First-principles data

crystal, space group, case, method, energy of substitution [eV]
TaW2Mo2, R-3m, "Ti substituting for W, 1 in 14", PET-OMAD-S (machine-learned potential), -0.27